{"compound": "C10H18Br2N4S2Sn", "space_group": "P-1", "system": "at 1.5 gigapascals", "method": "HSE06+D3(BJ)", "theoretical smallest valence-to-conduction band gap at the same k-point [eV]": 4.580}
{"compound": "InGa4As5", "space_group": "Cm", "method": "revPBE0", "theoretical smallest valence-to-conduction band gap at the same k-point [eV]": 1.603, "experiment": "Ga0.8In0.2As (alloy, F-43m): band gap 1.13 eV (film, 300 K, direct, epitaxial single crystal on (100) GaAs, n = 1e17 to 1e18 cm-3, electroreflectance)"}